First-principles data

| Formula | System | Functional | Remark | Number of free carriers each dopant contributes to the host bands |
|---|---|---|---|---|
| Mn-doped 4H-SiC (P6₃mc, 1.3×10²¹ cm⁻³, 2.78% of Si sites substituted) | periodic neutral impurity centers of 3m symmetry, pseudo-cubic site with a first shell of 4 C, pristine r2SCAN lattice vectors, non-SOC calculation | HSE06 on r2SCAN geometries | not checked against measurements; another form is close in energy, and other methods may prefer it; one dopant per cell can't show mixed charge states | 0.00 |
| 2H-WSe2 (P63/mmc) with a substitutional Ge_Se density of 6.7×10²⁰ cm⁻³ (2.08% of the Se sublattice) | layered bulk, periodic dopants (q = 0), undoped r2SCAN+rVV10 cell, w/o SOC | TASK on r2SCAN+rVV10 geometries | not checked against measurements; one dopant per cell can't show mixed charge states | 0.00 |
| Y-doped InGaZnO4 (R3m, 11.1% of In sites substituted, 1.4×10²¹ cm⁻³) | crystalline, Ga and Zn in distinct layers, ordered neutral dopants, lattice constants fixed at pristine r2SCAN values, SOC neglected | TASK on r2SCAN geometries | not checked against measurements | 0.00 |
| 2H-MoS2 (P63/mmc) with a substitutional Cl_S density of 5.8×10²⁰ cm⁻³ (1.56% of the S sublattice) | 3D bulk layered phase, charge-neutral ordered dopants, undoped r2SCAN+rVV10 cell, dopant site with only a mirror plane (m), no spin-orbit | r2SCAN on r2SCAN+rVV10 geometries | not checked against measurements; another form is close in energy, and other methods may prefer it; one dopant per cell can't show mixed charge states | 0.00 |